First-principles data

According to r2SCAN+rVV10 and r2SCAN, Bi$_2$Se$_2$S (space group Pnma, No. 62) has a centre of the most intense infrared absorption band of 79 1/cm, an intensity of the strongest infrared line of 888 km/mol, a ΣI_IR of 3230 km/mol and a maximum polar-mode LO frequency ω$_{LO}$ of 268 1/cm.

At the r2SCAN+rVV10 and r2SCAN level, Ba2MgAl2As4 (space group C2/m) shows a centre of the most intense infrared absorption band of 215 1/cm, an intensity of the strongest infrared line of 568 km/mol, a ΣI_IR of 3579 km/mol and a maximum polar-mode LO frequency ω$_{LO}$ of 402 1/cm.

At the r2SCAN meta-GGA level, NbLi$_7$O$_6$ (space group R3, No. 146) shows a centre of the most intense infrared absorption band of 304 1/cm, an intensity of the strongest infrared line of 2036 km/mol, a ΣI_IR of 10259 km/mol and a maximum polar-mode LO frequency ω$_{LO}$ of 798 1/cm.

According to r2SCAN meta-GGA, magnesium nitride (space group P6$_3$/mmc, No. 194) has a centre of the most intense infrared absorption band of 399 1/cm, an intensity of the strongest infrared line of 1497 km/mol, a ΣI_IR of 3958 km/mol and a maximum polar-mode LO frequency ω$_{LO}$ of 731 1/cm.

According to r2SCAN meta-GGA, W$_4$Zn$_3$MgO$_{16}$ (space group P2, No. 3) has a centre of the most intense infrared absorption band of 553 1/cm, an intensity of the strongest infrared line of 5272 km/mol, a ΣI_IR of 23432 km/mol and a maximum polar-mode LO frequency ω$_{LO}$ of 912 1/cm.

According to r2SCAN+rVV10 and r2SCAN, ScSbS$_3$ (space group P2$_1$/m, No. 11) has a centre of the most intense infrared absorption band of 246 1/cm, an intensity of the strongest infrared line of 857 km/mol, a ΣI_IR of 3148 km/mol and a maximum polar-mode LO frequency ω$_{LO}$ of 357 1/cm.

At the r2SCAN meta-GGA level, TlBe$_2$BO$_3$F$_2$ (space group R32, No. 155) shows a centre of the most intense infrared absorption band of 1306 1/cm, an intensity of the strongest infrared line of 2125 km/mol, a ΣI_IR of 6055 km/mol and a maximum polar-mode LO frequency ω$_{LO}$ of 1384 1/cm.

According to r2SCAN+U and HSE06, MnCoMgO$_4$ (space group P2/m, No. 10) has a centre of the most intense infrared absorption band of 414 1/cm, an intensity of the strongest infrared line of 2332 km/mol, a ΣI_IR of 4742 km/mol and a maximum polar-mode LO frequency ω$_{LO}$ of 704 1/cm.

At the r2SCAN+U and PBEsol+U level, Ta$_4$FeCoO$_{12}$ (space group Cmmm, No. 65) shows a centre of the most intense infrared absorption band of 283 1/cm, an intensity of the strongest infrared line of 7763 km/mol, a ΣI_IR of 27258 km/mol and a maximum polar-mode LO frequency ω$_{LO}$ of 873 1/cm.

At the r2SCAN+U+rVV10 and HSE06 level, CoN$_2$H$_6$Cl$_2$ (space group C2/m, No. 12) shows a centre of the most intense infrared absorption band of 1254 1/cm, an intensity of the strongest infrared line of 572 km/mol, a ΣI_IR of 2952 km/mol and a maximum polar-mode LO frequency ω$_{LO}$ of 3524 1/cm.

At the r2SCAN meta-GGA level, Al$_2$PbS$_4$ (space group Cccm, No. 66) shows a centre of the most intense infrared absorption band of 396 1/cm, an intensity of the strongest infrared line of 807 km/mol, a ΣI_IR of 3586 km/mol and a maximum polar-mode LO frequency ω$_{LO}$ of 513 1/cm.

According to r2SCAN meta-GGA, Al4As2O9 (space group Pbam) has a centre of the most intense infrared absorption band of 476 1/cm, an intensity of the strongest infrared line of 2091 km/mol, a ΣI_IR of 12062 km/mol and a maximum polar-mode LO frequency ω$_{LO}$ of 1028 1/cm.

At the r2SCAN meta-GGA level, AGGS (space group I$\bar{4}$, No. 82) shows a centre of the most intense infrared absorption band of 333 1/cm, an intensity of the strongest infrared line of 844 km/mol, a ΣI_IR of 1972 km/mol and a maximum polar-mode LO frequency ω$_{LO}$ of 411 1/cm.

According to r2SCAN+rVV10 and r2SCAN, GaCuI$_4$ (space group I$\bar{4}$, No. 82) has a centre of the most intense infrared absorption band of 213 1/cm, an intensity of the strongest infrared line of 208 km/mol, a ΣI_IR of 432 km/mol and a maximum polar-mode LO frequency ω$_{LO}$ of 226 1/cm.

According to r2SCAN meta-GGA, Sr2NdSbO6 (space group P21/c) has a centre of the most intense infrared absorption band of 354 1/cm, an intensity of the strongest infrared line of 976 km/mol, a ΣI_IR of 7950 km/mol and a maximum polar-mode LO frequency ω$_{LO}$ of 693 1/cm.

At the r2SCAN+rVV10 and r2SCAN level, InLuBa$_2$Se$_5$ (space group Cmc2$_1$, No. 36) shows a centre of the most intense infrared absorption band of 143 1/cm, an intensity of the strongest infrared line of 246 km/mol, a ΣI_IR of 1753 km/mol and a maximum polar-mode LO frequency ω$_{LO}$ of 252 1/cm.

At the r2SCAN meta-GGA level, rubidium hydroxide (space group Cmc2$_1$, No. 36) shows a centre of the most intense infrared absorption band of 3561 1/cm, an intensity of the strongest infrared line of 227 km/mol, a ΣI_IR of 920 km/mol and a maximum polar-mode LO frequency ω$_{LO}$ of 3612 1/cm.

At the r2SCAN+rVV10 and r2SCAN level, sodium tetraphenylborate (space group I$\bar{4}$2m, No. 121) shows a centre of the most intense infrared absorption band of 731 1/cm, an intensity of the strongest infrared line of 298 km/mol, a ΣI_IR of 1872 km/mol and a maximum polar-mode LO frequency ω$_{LO}$ of 3196 1/cm.

According to r2SCAN meta-GGA, Ta$_2$Mg$_3$O$_8$ (space group Cmce, No. 64) has a centre of the most intense infrared absorption band of 752 1/cm, an intensity of the strongest infrared line of 1421 km/mol, a ΣI_IR of 8712 km/mol and a maximum polar-mode LO frequency ω$_{LO}$ of 892 1/cm.

According to r2SCAN meta-GGA, La2Cu2O2SeS (space group P4mm) has a centre of the most intense infrared absorption band of 308 1/cm, an intensity of the strongest infrared line of 2633 km/mol, a ΣI_IR of 5438 km/mol and a maximum polar-mode LO frequency ω$_{LO}$ of 551 1/cm.

According to r2SCAN+U and HSE06, Mn$_3$SiS$_2$F$_6$ (space group C2, No. 5) has a centre of the most intense infrared absorption band of 735 1/cm, an intensity of the strongest infrared line of 919 km/mol, a ΣI_IR of 4595 km/mol and a maximum polar-mode LO frequency ω$_{LO}$ of 798 1/cm.

At the r2SCAN+U and HSE06 level, Ca3Fe2Ge3O12 (space group Ia-3d) shows a centre of the most intense infrared absorption band of 681 1/cm, an intensity of the strongest infrared line of 3271 km/mol, a ΣI_IR of 15223 km/mol and a maximum polar-mode LO frequency ω$_{LO}$ of 800 1/cm.

At the r2SCAN+rVV10 and r2SCAN level, Rb$_2$As$_3$ (space group Fmmm, No. 69) shows a centre of the most intense infrared absorption band of 81 1/cm, an intensity of the strongest infrared line of 60.8 km/mol, a ΣI_IR of 236 km/mol and a maximum polar-mode LO frequency ω$_{LO}$ of 277 1/cm.

At the r2SCAN meta-GGA level, TiZrCa$_2$Ge$_2$O$_{10}$ (space group P$\bar{1}$, No. 2) shows a centre of the most intense infrared absorption band of 485 1/cm, an intensity of the strongest infrared line of 2114 km/mol, a ΣI_IR of 17786 km/mol and a maximum polar-mode LO frequency ω$_{LO}$ of 861 1/cm.